| Formula | Space group | Case | Theory | Remark | Result |
|---|---|---|---|---|---|
| hexagonal Co$_4$Ni$_3$B$_3$ | #186 | - | DFT (r2SCAN) | the magnetic order is undecided | max. atomic moment 1.36 μ_B; saturation magnetic polarisation J$_s$ 0.00 T; modulus of the electron spin polarization P(E$_F$) 0.00 %; energy of the lowest non-ferromagnetic order relative to the ferromagnetic state -1 meV per magnetic atom |
| trigonal NdHfAl$_2$ | #164 | - | DFT (r2SCAN) | - | E$_f$ -0.43 eV per atom |
| MnNiZn2Ge2 | P-4m2 | - | DFT (r2SCAN) | - | max. atomic moment 3.17 μ_B; saturation magnetic polarisation J$_s$ 0.00 T; modulus of the electron spin polarization P(E$_F$) 0.00 %; energy of the lowest non-ferromagnetic order relative to the ferromagnetic state -75.5 meV per magnetic atom |
| (0001)-oriented trigonal Ba$_8$Ta$_7$O$_{24}$ surface | #156 | - | DFT (r2SCAN) | - | surface energy σ 0.54 J m-2 |
| monoclinic CrSn$_2$O$_6$ | #14 | - | r²SCAN+U+rVV10 | - | theoretical density 6.43 g cm⁻³; formation energy ΔE$_{cp}$ relative to the most competing phases 49 meV/atom; electronic density of states at the Fermi level N(E$_F$) 0.03 per eV per atom |
| B6Sb | R-3m | - | DFT (r2SCAN) | - | calculated bandgap energy 2.29 eV |
| AgZn2InTe4 | I-4 | - | r²SCAN+rVV10 | - | shear modulus 19 GPa; Young's modulus 50 GPa |
| Sr3Ti2ReO9 | P-3m1 | transition: Néel | HSE06 fit to orders | - | paramagnetic Curie temperature θ$_p$ by energy-mapping analysis with HSE06 -584 K |
| tetragonal ordered Mg$_{0.25}$Hg$_{0.25}$Zn$_{0.5}$Te | #82 | - | hybrid DFT (HSE06) | - | calculated smallest valence-to-conduction band separation at the same k-point 1.78 eV |
| ZrAs2Se5 | C2/m | - | r²SCAN+rVV10 | - | theoretical density 5.25 g cm⁻³; formation energy ΔE$_{cp}$ relative to the most competing phases 79 meV/atom; cohesive energy per atom 3.80 eV per atom |
| tetragonal NiSb$_3$O$_6$ | #77 | - | r²SCAN+U+rVV10 | - | max. atomic moment 1.69 μ_B; saturation magnetic polarisation J$_s$ 0.00 T; energy of the lowest non-ferromagnetic order relative to the ferromagnetic state -4 meV per magnetic atom |
| orthorhombic Cr$_4$Si$_3$ | #23 | - | DFT (r2SCAN) | - | net magnetic moment μ 0.13 μB/atom |
| VSCl | I41md | - | a test of r²SCAN+rVV10's magnetic order (no splitting calculated) | not an altermagnet | HSE06-calculated average altermagnetic (AM) splitting of opposite-spin bands 0.000 eV |
| monoclinic LaTiAg$_6$ | #6 | - | DFT (r2SCAN) | - | E$_f$ -0.14 eV per atom |
| Cs2BaFe12O20 | Fm-3 | - | r²SCAN+U | - | max. atomic moment 3.67 μ_B; saturation magnetic polarisation J$_s$ 0.00 T; energy of the lowest non-ferromagnetic order relative to the ferromagnetic state -288.9 meV per magnetic atom |
| Sr2ScO3Cl | P4/nmm | - | r²SCAN+rVV10 | - | shear modulus 50 GPa; Young's modulus 126 GPa |